{"compound": "a 5-layer stack of WS2 in AbA BcB CaC AcA CaC stacking", "system": "sites lettered from the bottom, anions in capitals", "method": "optB86b-vdW", "remark": "not checked against measurements", "mean electrostatic potential at layer 2's atoms minus layer 1's (from the bottom) [mV]": -49.7, "mean electrostatic potential at layer 3's atoms minus layer 2's (from the bottom) [mV]": -57.8, "mean electrostatic potential at layer 4's atoms minus layer 3's (from the bottom) [mV]": -0.9, "mean electrostatic potential at layer 5's atoms minus layer 4's (from the bottom) [mV]": -7.1}
{"compound": "5-layer stack of MoS2 in AbA BcB CbC BaB AcA stacking", "system": "stacking written from the bottom layer up, anion sites capitalized", "method": "rev-vdW-DF2 with spin-orbit coupling", "remark": "not checked against measurements", "mean electrostatic potential at layer 2's atoms minus layer 1's (from the bottom) [mV]": -52.9, "mean electrostatic potential at layer 3's atoms minus layer 2's (from the bottom) [mV]": -1.2, "mean electrostatic potential at layer 4's atoms minus layer 3's (from the bottom) [mV]": -61.6, "mean electrostatic potential at layer 5's atoms minus layer 4's (from the bottom) [mV]": -71.1}